At the HSE06 level, a neutral O self-interstitial (Oᵢ) in Ba₂WAlO₆ (I4/mmm, #139) (pure-element reservoirs, 30-atom supercell) (remark: doubtful: it includes the strain energy of another functional's geometry) shows an energy of formation of 3.75 eV.
According to r2SCAN, the (11-20) surface of CdZn2S2Se (R3m) (5.9 Å film) has a CBM depth below vacuum of 3.60 eV.
At the rev-vdW-DF2 level, a neutral missing Hg atom (v_Hg) (site 2 of 2) in Hg₂Zn₄S₅Se (P3m1, #156) (pure-element reservoirs, 36-atom supercell) (remark: doubtful: it includes the strain energy of another functional's geometry) shows an energy of formation of 1.83 eV.
At the r2SCAN level, a (112̄0)-oriented Ti₂CAs surface (R3̄m, #166) (6.3 Å thin film) shows a theoretical bandgap of 0.00 eV.